Calculated properties

* C₂Hf₄SeSn (P6̄m2, hexagonal): optB86b-vdW average volume per atom 16.5 Å³ per atom
* ordered RuGe₀.₂Si₀.₈ (P4/mmm, tetragonal): r2SCAN+rVV10+SOC (remark: doubtful: it includes the strain energy of another functional's geometry) E_f -0.58 eV/atom
* Pd₃Zn (I4/mmm, tetragonal): optB88-vdW (remark: without LO-TO splitting) highest phonon wavenumber at q = 0 (without LO–TO splitting) 214 cm-1
* Br₂CsIn (R3̄m, rhombohedral), +2.25% (0001) biaxial strain: HSE06 calculated band-gap energy 3.39 eV
* BaH₅La (C2/c, monoclinic): HSE06 wavenumber of the lowest-lying optical phonon at the Brillouin zone centre (negative if imaginary) -210.5 cm-1
* Ca₂InZn₂ (Immm, orthorhombic): PBEsol E_f -0.35 eV/atom
* BaCu₂Ge₂Sc (P3̄m1, trigonal), in the BaYCu₂Ge₂ lattice: HSE06 calculated band-gap energy 0.00 eV
* HfNb2Al (P4/mmm): HSE06 (remark: without LO-TO splitting) highest phonon wavenumber at q = 0 (without LO–TO splitting) 321 cm-1
* Ba₂IrO₆Zn (Fm3̄m, cubic), -1% (001) biaxial strain: PET-OMat-S (machine-learned potential) (remark: not the ground state) wavenumber of the lowest-lying optical phonon at the Brillouin zone centre (negative if imaginary) 91.56 cm-1
* spinel CdIn₂O₄ (Fd3̄m, cubic): DSH calculated band-gap energy 3.53 eV
* Ba2V3O9 (P21), +1% biaxial strain in the (001) plane, other dimensions held: r2SCAN mean nearest-neighbour (NN) spacing 1.836 Å, shortest Ba–X distance (X in the first shell) 2.642 Å, first-shell Ba bond distance (max.) 3.201 Å
* Ta4NbCN4 (P3m1): MACE-MPA-0 (machine-learned potential) bulk elastic modulus 357 GPa